Computed values

formula, space group, system, theory, remark, result
Zn4CuNiSe8, F-43m, -, WC, doubtful: it includes the strain energy of another functional's geometry, formation energy referenced to the F-43m phases of Zn5NiSe8 and Cu5NiSe8 15.19 meV atom⁻¹
Ca2Pd3, -, "(110)-oriented slab, ≈9 Å thick, Ca → Sr substitution at the outermost Ca sites", PBEsol, -, E_vac − E_F 3.21 eV
CdSnZnO3, P21/m, "Li substituting for Zn, 1 in 4", LDA, -, calculated maximum gap around the Fermi energy 0.409 eV; calculated highest occupied to lowest unoccupied eigenvalue gap 0.000 eV
Pd11Au4In9, Cmmm, -, r2SCAN, -, lattice constant a 14.16 angstrom; unit cell dimension b 18.59 angstrom; cell length c 3.179 angstrom
In6ReO12, R-3, "neutral Cu interstitial defect, supercell size: 38 atoms, reference: pure elements", PBEsol, -, formation enthalpy 2.59 eV
rock-salt indium phosphide, -, "Al at the In position, 1 out of 16", PBEsol, -, substitution energy -0.51 eV
antiperovskite Ni3ZnN, -, "B at the N position, 1 out of 8", r2SCAN, -, density of electronic states g(E) within roughly 0.4 eV on either side of the Fermi level 0.673 states/eV per atom
Mn5NiS8, I-4m2, "Ti at the Mn position (6-fold site), 1 out of 10", SevenNet-l3i5 (machine-learned potential), -, substitution energy -2.12 eV
SnGeSe4, C2/c, -, HSE12, -, calculated minimum vertical band gap 1.261 eV
Au3Cu2Zn3, P-62m, -, r2SCAN, "doubtful: the k-mesh, or the interpolation on it, may be too coarse", lattice constant a 7.128 angstrom; cell length c 2.783 angstrom
BePbZn6S8, Cm, "neutral Be-on-Zn antisite (site 1 of 6), 32-atom cell, from the pure elements", HSE06, doubtful: it includes the strain energy of another functional's geometry, formation enthalpy 0.02 eV
V7Mo2, C2/m, -, r2SCAN+rVV10, -, average volume per atom 13.7 Å³ per atom
Zr2NbCN2(1 1 0) slab, I4/mmm, 9.0 Å thick, r2SCAN+rVV10, -, calculated E_g 0.00 eV
La4RhIn(0 0 1) slab, C2/c, 5.6 Å thick, HSE06, doubtful: it includes the strain energy of another functional's geometry, surface energy per unit area 0.76 J/m^2
CaAuZn2, Cmcm, "(001) surface, 10.2 Å film", r2SCAN, -, surface energy per unit area 0.98 J/m^2
Ag3Sn4(0 0 1) slab, C2/m, 11.1 Å thick, r2SCAN+SOC, -, E_vac − E_F 4.20 eV